First-principles data

Within r2SCAN+rVV10, C8H10Cl6Mo2O5S (P-1) is found to have an atomic volume of 13.6 A^3/atom.
C13H19ClINO (P-1) was studied in r2SCAN+rVV10, where its atomic volume equals 10.4 A^3/atom.